{"formula": "fluorinated monoclinic HfO2(-111) surface (18.3 F/nm²)", "case": "F atom (bonded to Hf of the surface) of intact adsorbed ClF3, adsorbed at a surface density of 0.76 × 10¹⁴ per cm²", "xc": "r²SCAN ΔSCF on r²SCAN+rVV10 geometries", "remark": "not checked against measurements; the surface is metastable, as it has a lower form; partly dissociated, with a bond stretched by over 18%; a bond of the surface opens", "core-level F 1s binding-energy shift (relative to F bonded to Cl in gaseous ClF3, 1.71 Å from its heavy neighbour) [eV]": -0.71, "initial-state part of the F 1s shift (relative to F bonded to Cl in gaseous ClF3, 1.71 Å from its heavy neighbour) [eV]": 0.83, "final-state (screening) part of the F 1s shift (relative to F bonded to Cl in gaseous ClF3, 1.71 Å from its heavy neighbour) [eV]": -1.54}